Simulation summary

1. Ge1 Ir1 Y1 (Pnma, no. 62), (010) slab, film thickness 4.3 Å: HISS electronic density of states near the Fermi level (within about 0.2 eV) 0.572 states/eV per atom
2. Cu1 Ni3 (Imm2, no. 44), (100) slab, film thickness 7.4 Å: hybrid DFT (HSE06) electronic density of states near the Fermi level (within about 0.2 eV) 0.229 states/eV per atom, spin polarisation near the Fermi level 32.60 %, largest atomic spin magnetic moment 0.971 μB
3. Ru1 Si3 Th1 (I4mm, no. 107), (100) slab, film thickness 6.3 Å: hybrid DFT (HSE06) electronic density of states near the Fermi level (within about 0.2 eV) 0.264 states/eV per atom
4. Ir2 Rh1 (P-3m1, no. 164): HSEsol electronic density of states near the Fermi level (within about 0.2 eV) 0.752 states/eV per atom, average electron speed at the Fermi level 7.840 10⁵ m/s